Simulation summary

With r2SCAN, we obtain for the Li2CuAlP2(112) surface (P-4m2) an ionization energy of 4.02 eV. With r²SCAN+rVV10, we obtain for OsAl2 (I4/mmm) a volume per atom of 13.7 Å^3/atom. Calculations on Ir4Si3As2Te3 (P-1) with r²SCAN+rVV10 yield a computed direct band gap of 0.70 eV. With r2SCAN, we obtain for Ba2Ta15O32 (R-3) a density of 9.30 g/cm³, an energy relative to the most stable decomposition products of -17 meV per atom, a cohesive energy (E_coh) of 7.39 eV per atom and a DOS at E_F of 0.20 per eV per atom.